We ran r2SCAN ΔSCF on r2SCAN+rVV10 geometries on a surface O atom (bonded to 2 H and Zn; donating 2 H bonds to O; 0.6 Å above the adsorbate-free surface's top heavy atom) beside intact adsorbed HfCl4 on hydroxylated w-ZnO(0001) with a bridging OH coverage of 5.6 nm⁻² (coverage 0.92 per nm²) (remark: its lab check passed, but had no case like this; the slab has an unscreened polarization field; a bond of the surface opens) and found that its final-state relaxation term in BE(O 1s) − BE(substrate O 1s) is 1.73 eV.